Calculated properties

GFN1-xTB (tight binding) run on SnZr₂MoS₈ [P3m1] (remark: doubtful: it relaxed to a cell whose proportions differ from the given one's by over 8%) finished: electronic density of states near the Fermi level (within about 0.4 eV) = 0.392 states/eV per atom
GGA-PBEsol run on ordered TiSi₀.₆₂₅Ge₀.₃₇₅ [Pm] finished: electronic density of states near the Fermi level (within about 0.4 eV) = 0.721 states/eV per atom
r²SCAN run on Cr₃Nb₂WN₆ [Cmmm] finished: electronic density of states near the Fermi level (within about 0.4 eV) = 0.458 states/eV per atom, spin polarization near the Fermi level = 4.25 %, maximum spin magnetic moment on a single atom = 2.873 Bohr magnetons
PBE+D3(BJ) run on W₃MoSe₂Te₆ [Pm], +1% biaxial strain in the (001) plane finished: electronic density of states near the Fermi level (within about 0.4 eV) = 0.304 states/eV per atom, strain energy per atom = 2.217 meV atom⁻¹, mean in-plane stress (negative in compression) = 1.519 GPa
PBE+D3(BJ) run on SnTaSe₄ [P3̄m1] (remark: doubtful) finished: electronic density of states near the Fermi level (within about 0.4 eV) = 0.553 states/eV per atom
RPBE run on MnFePt [Fmm2], on the lattice of MnFeNi finished: electronic density of states near the Fermi level (within about 0.4 eV) = 0.917 states/eV per atom, maximum spin magnetic moment on a single atom = 1.642 Bohr magnetons
GGA-PBEsol run on HfZrV₂Si₂Ge₂ [Pmm2], -1.5% uniaxial strain along [001] finished: electronic density of states near the Fermi level (within about 0.4 eV) = 0.788 states/eV per atom, σ (uniaxial, tension positive) = -0.675 GPa
r²SCAN run on Fe3C [Pnma], -2.4% biaxial strain in the (001) plane finished: electronic density of states near the Fermi level (within about 0.4 eV) = 0.583 states/eV per atom, spin polarization near the Fermi level = -39.56 %, maximum spin magnetic moment on a single atom = 2.231 Bohr magnetons
r²SCAN run on La₂Ru₃Fe₃Si₄ [P2/m], -0.5% uniaxial strain along [010] finished: electronic density of states near the Fermi level (within about 0.4 eV) = 0.573 states/eV per atom, spin polarization near the Fermi level = -36.26 %, maximum spin magnetic moment on a single atom = 2.031 Bohr magnetons
GGA-PBEsol run on NiAgIn [P3m1] finished: electronic density of states near the Fermi level (within about 0.4 eV) = 0.504 states/eV per atom
vdW-DF-cx run on ordered Si₃.₅Ge₁.₅C₂ [Cm] finished: electronic density of states near the Fermi level (within about 0.4 eV) = 0.125 states/eV per atom
r2SCAN+rVV10 run on TaWMo2S8 [Imm2], +3.6% biaxial strain in the (010) plane finished: electronic density of states near the Fermi level (within about 0.4 eV) = 0.193 states/eV per atom
DFT-LDA run on Sn₂Si₄C₃Ge₃ [P3m1] finished: electronic density of states near the Fermi level (within about 0.4 eV) = 0.267 states/eV per atom
revPBE run on TiVO₄ [P2₁/c] finished: electronic density of states near the Fermi level (within about 0.4 eV) = 0.413 states/eV per atom, spin polarization near the Fermi level = 95.00 %, maximum spin magnetic moment on a single atom = 0.933 Bohr magnetons
GGA-PBE run on cubic Fe₃O₄, +1.6% biaxial strain in the (001) plane, other dimensions held finished: electronic density of states near the Fermi level (within about 0.4 eV) = 0.496 states/eV per atom, maximum spin magnetic moment on a single atom = 3.549 Bohr magnetons [experiment: unstrained Fe3O4 (Fd-3m): ordered moment = 4 μB (powder, for Fe, 298 K, A (tetrahedral) site, room temperature uncertain)]
DFT-LDA run on ordered NiSi₀.₂₅Ge₀.₇₅ [Pmn2₁], -1.5% uniaxial strain along [001] finished: electronic density of states near the Fermi level (within about 0.4 eV) = 0.278 states/eV per atom, σ (uniaxial, tension positive) = -2.193 GPa